Calculated properties

Crystal; Symmetry; System; Functional; Remark; IP [eV]
ErPS; Pnma, orthorhombic; (100)-oriented surface, outermost layer P, subsurface ErS, from the bulk band edges; r2SCAN; 4f levels left out; 4.5